Simulation summary

PBEsol run on Ag5F4I [I4/m], +2.25% biaxial strain in the (001) plane, other dimensions held finished: calculated bandgap = 0.15 eV
MACE-MPA-0 (machine-learned potential) run on Co₂Ba₃O₆ [I4/mmm, tetragonal] finished: V/N = 16.0 Å^3/atom
MACE-MPA-0 (machine-learned potential) run on CuCoRu₆ [Pm3̄, cubic] finished: enthalpy of formation = 0.45 eV/atom
optB88-vdW run on CdTeSe2 [C2/m] finished: Debye temperature from elastic constants = 196.9 K
r2SCAN run on Li2MgPbS4 [I-4] finished: enthalpy of formation = -1.09 eV/atom
r2SCAN run on Be₃MgSe₄ [P4̄3m, cubic], -3% equibiaxial strain in (001) finished: V/N = 18.8 Å^3/atom
PBEsol run on VMnFeGa [P4222] finished: density of states within about 0.4 eV of the Fermi energy = 0.662 states/eV per atom, spin polarization near the Fermi level = -51.81 %, G_Hill = 119.1 GPa, polycrystalline Young's modulus (Hill) = 305.4 GPa, Γ-point frequency of the computational cell's topmost phonon branch = 320.9 1/cm, highest spin moment of any atom = 1.213 μB
PET-OMat-S (machine-learned potential) run on NbTi₃N [Pm3̄m, cubic] finished: frequency of the lowest Γ-point optical mode (negative values denote imaginary frequencies) = 205.2 1/cm
LDA run on BiRuCa₂O₆ [C2/m, monoclinic] finished: density of states within about 0.2 eV of the Fermi energy = 0.433 states/eV per atom, spin polarization near the Fermi level = -31.98 %, highest spin moment of any atom = 1.331 μB
r2SCAN run on TiSe [P63/mmc], on the lattice of TiPo (remark: without LO-TO splitting) finished: highest phonon wavenumber at q = 0 (without LO–TO splitting) = 121 1/cm
PBEsol run on In4Ga2P3As3 [P3m1] finished: single-crystal elastic constant C44 = 28.45 GPa, Poisson's ratio (Hill) = 0.285, theoretical Vickers hardness (Hv, empirical model) = 4.825 GPa, aggregate compressional wave velocity VP = 4.573 km/s, polycrystalline shear wave velocity = 2.507 km/s, Debye temperature from elastic constants = 284.8 K
PBEsol run on CrFe2Rh [I-4m2] (remark: doubtful) finished: density of states within about 0.2 eV of the Fermi energy = 0.988 states/eV per atom, mean carrier speed at the Fermi energy = 2.897 10⁵ m/s, spin polarization near the Fermi level = -32.81 %, highest spin moment of any atom = 2.300 μB
PBEsol run on BiO2 [C2/c] finished: harmonic mean of the directional hole effective masses = 1.819 m0
LDA+SOC run on In₆Pd [P4/mmm, tetragonal] finished: V/N = 23.1 Å^3/atom
PBEsol+DMFT run on CoPSe₄ [C2/m, monoclinic] finished: largest long-lived d-shell local moment in the paramagnetic state = 0.070 μB, largest instantaneous d-shell moment m_inst = 1.331 μB
r2SCAN run on NbVRu4Zn2 [P4/mmm], -0.5% uniaxial strain along [110] finished: density of states within about 0.2 eV of the Fermi energy = 0.571 states/eV per atom, energy difference ΔE with respect to the unstrained lattice = 0.329 meV/atom, tension-positive uniaxial stress = -1.550 GPa